Computed values

With rev-vdW-DF2, we obtain for the reaction Ru(MeCp)2* → Ru(MeCp)* + (MeCp)* on Ru(0001) precovered with 1.3 (MeCp) per nm² (in-plane cell area 1.59 nm²) (remark: this method missed its lab check on clean surfaces' barriers; DFT didn't follow the whole path) an activation barrier relative to the adsorbed reactant of 1.46 eV and a TS energy vs. gas-phase reactant of 0.47 eV.
Calculations on *HCOOH → *CHOH + *O on CO*-precovered Rh(211), 9.4 CO* nm⁻² (in-plane cell area 1.07 nm²) with optB88-vdW//rev-vdW-DF2 (remark: the same calculation in rev-vdW-DF2 missed its lab check on clean surfaces' barriers; the barrier may be too high, as the path starts above the reactants' lowest state) yield an activation barrier relative to the adsorbed reactant of 2.16 eV, a reverse activation energy relative to the separately adsorbed products of 1.01 eV, a TS energy vs. gas-phase reactant of 1.37 eV and a ΔE_TS relative to the clean surface (gas-phase reference for both) of 1.50 eV.
With r2SCAN+rVV10//rev-vdW-DF2, we obtain for IrCl(CO)3* → IrCl(CO)2* + CO* on Ir(111) precovered with 15.5 Zn atoms/nm² (in-plane cell area 1.03 nm²) (remark: the same calculation in rev-vdW-DF2 missed its lab check on clean surfaces' barriers; it may split as it lands; the barrier may be too high, as the path starts above the reactants' lowest state; the path may rise further; only an estimate, as no saddle converged; further bonds break past the saddle) an activation barrier relative to the adsorbed reactant of 1.61 eV.